According to LDA on r2SCAN+rVV10 geometries, a shorted capacitor of tetragonal (P4mm) BaTiO3 (001) between Pt(001) electrodes (17 cation planes thick, ending in TiO2, fcc Pt strained to fit the film, abrupt single-domain model, with Sn in place of all the outermost cations at its top interface, polarized toward the top interface, reached by spontaneous reversal from the opposite polarity) (remark: not checked against measurements) has an out-of-plane electric field in the film (negative if it opposes the polarization) of 2.9 MV/cm.
According to G0W0@ωB97X-D3(BJ)//ωB97X-D3(BJ), gaseous Si(OMe)3(OiPr) (name: isopropoxytrimethoxysilane) has a binding energy of occupied level 19 (counted from the highest, with levels of like energy grouped) of 19.7 eV.
According to r2SCAN+rVV10, an unsupported (101) nanosheet comprising 8 cationic layers of orthorhombic Pbcn-Hf0.5Zr0.5O2 (indexed on a 4.9 × 5.7 × 5.2 Å cell, Hf and Zr in alternate planes, bare) (remark: not checked against measurements; it may have no barrier to the lower form; only metastable) has a spacing between cation layers 1 and 2 (counted from the face with the higher vacuum level) of 0.855 Å.
According to GGA-PBEsol, Sb-doped rutile TiO2 (4 Sb on Ti sites and 1 Ti vacancy per 16 formula units) (lowest arrangement found, stress-free, space group C2/m, the ideal rutile cell's axes a ≤ b, single domain at 0 K and fixed strain) (remark: the same calculation in r2SCAN+rVV10 missed its lab check; the rutile cell can't hold a distortion that may lower it; a very soft mode makes the permittivity uncertain along one axis; functionals disagree over twofold along one direction; undoped rutile TiO2 comes out much too soft) has a mean static permittivity of 247, a static permittivity along a of 320, a static permittivity along b of 349 and a static permittivity along c of 71.8.
At the RPBE + a Boltzmann size-effect model level, Nb5B6 (space group #65) (averaged over orientations, single crystal with fully diffuse surfaces, with the a axis shorter than b) (remark: not checked against measurements; its bulk resistivity comes from a calculation that missed its lab check) shows a thin-film resistivity at 295 K (5 nm thick) of 25.1 μΩ cm, a thin-film resistivity at 295 K (10 nm thick) of 19.1 μΩ cm, a thin-film resistivity at 295 K (20 nm thick) of 15.9 μΩ cm and a thin-film resistivity at 295 K (50 nm thick) of 14.0 μΩ cm.
At the HSE level, O_i in the interfacial region of Al2O3 on Si(001) (5.2 Å into the amorphous Al2O3 from interface 2, the lower (001) face of Si against Al2O3, bonded to 2 Al + 1 O at charge 0, bonded to 3 Al at charge -2, Fermi level at the VBM of Si, against O2 molecules) (remark: one site in one model; not checked against measurements) shows a formation energy (charge 0) of 0.36 eV.
According to binary-encounter-Bethe (BEB) theory on Hartree-Fock orbitals with an ωB97M-V threshold, gaseous Pt(OH)(acac) (name: (acetylacetonato)(hydroxo)platinum) (remark: not checked against measurements) has an electron-impact ionization rate coefficient (Maxwellian electrons, kT = 2 eV) of 5.3e-16 m³/s, an electron-impact ionization rate coefficient (Maxwellian electrons, kT = 3 eV) of 3.9e-15 m³/s, an electron-impact ionization rate coefficient (Maxwellian electrons, kT = 5 eV) of 2.5e-14 m³/s and an electron-impact ionization rate coefficient (Maxwellian electrons, kT = 10 eV) of 1.3e-13 m³/s.
According to harmonic transition-state theory on RPBE//rev-vdW-DF2, Al(CH3)2Cl* scission to Al(CH3)2* + Cl* on Al-terminated Al3Ti (110) precovered by 10.0 Cl nm⁻² (1.4 nm² cell) (remark: the surface itself rearranges; the layer rearranges into a lower form than its reference; an adsorbed state may be short-lived; counts from the reactant's rearranged layer; may include a further rebuilding of the surface; may be too fast, as any rise to the separated fragments isn't counted; the reactant is unbound in this method, so this means little) has a log10 of the forward rate constant in s⁻¹ (200 °C) of 11.8, a log10 of the forward rate constant in s⁻¹ (300 °C) of 11.9 and a log10 of the forward rate constant in s⁻¹ (400 °C) of 12.0.
At the CCSD(T)//ωB97X-D3(BJ) level, the process e⁻ + TeCl(NiPr2) → TeCl⁻ + NiPr2 (DEA, gas phase) (remark: not checked against measurements) shows a thermochemical threshold energy at 0 K of -0.28 eV.
According to HSE06 on r2SCAN geometries, an O atom (bonded to 3 In and 1 Ga; 3.22 Å from the defect) at an O vacancy (charge 0; the missing O was bonded to 1 In, 2 Ga and 1 Zn; nearest metals Ga at 1.8 Å, In at 1.8 Å, Zn at 2.5 Å, Ga at 2.5 Å and Ga at 3.5 Å) in a-In–Ga–Zn–O with cation ratio In:Ga:Zn = 3:2:1 (remark: such values missed their lab check; a learned potential made the glass) has a quadrupole coupling C_Q of ¹⁷O of 2.39 MHz.
At the RPBE-D3//r2SCAN+rVV10 level, SiH3(NMe2) adsorbed on bare diamond(100), with symmetric dimers (2×1) (coverage 0.99 per nm², reacted: split into SiH2 (on C), H (on C) and C2H6N (on C), 1 Si-H and 1 Si-N bonds opened) (remark: the same calculation in r2SCAN+rVV10 missed its lab check; other products may be lower) shows a reactive adsorption energy from the gas (negative if exothermic) of -4.54 eV.
According to ωB97X-D3(BJ), gas-phase ligand exchange between AlH(CH3)2 and SnCl4 to form AlH(CH3)Cl and Sn(CH3)Cl3 has a reaction entropy at 298 K and 1 bar of 13.1 J/(mol K) and a zero-point contribution to the reaction enthalpy of 4.4 kJ/mol.
According to r2SCAN on r2SCAN+rVV10 geometries, a free-standing (-111) film of 6 cation layers cut from monoclinic (P21/c) ZrO2 (bare, doped with 2 Lu for Zr and 1 O vacancy per 44 Å² cell, dopants in the second cation layer) (remark: not checked against measurements; includes a move of the O vacancy to the surface) has a solution energy (taking up bixbyite Lu2O3 and giving off monoclinic ZrO2) of 0.194 eV per Lu and a change on doping in the vacuum-level step (face near the dopants minus far face) of -0.71 eV.
According to r2SCAN on r2SCAN+rVV10 geometries, a free-standing (101) film of 6 cation layers cut from anatase (I41/amd) TiO2 (2×1 cell, bare, doped with 2 Sc for Ti and 1 O vacancy per 39 Å² cell, dopants in the outermost cation layer) (remark: not checked against measurements) has a solution energy (taking up bixbyite Sc2O3 and giving off rutile TiO2) of 0.883 eV per Sc and a change on doping in the vacuum-level step (face near the dopants minus far face) of -0.65 eV.
According to r2SCAN on HSE06 geometries, the oxygen-titanium pair (O_i–Ti_Si) in 4H-SiC (4H polytype, charge -1, spin 1/2, on the quasi-cubic site of Si, about Cs symmetry, nucleus: Si with 4 C at 1.84 to 1.92 Å, 2.96 Å from the atom with the most spin) (remark: this charge is never the stable one; sensitive to the k-mesh; rough, as it's sensitive to the k-mesh; the isotropic part lacks core polarization) has an isotropic ²⁹Si hyperfine coupling a of 3.15 MHz and an axial ²⁹Si hyperfine coupling b (A∥ = a + 2b) of -2.61 MHz.
At the HISS level, P on Si's site near the interface of Si2N2O on Si(001) (3.5 Å into the Si from interface 1) (remark: one site in one model; one charge is only metastable; includes a wider rearrangement of the stack; an unsure charge correction; the same calculation in HSE06 missed its lab check) shows a transition level above valence band of Si (+1/0) of 2.04 eV.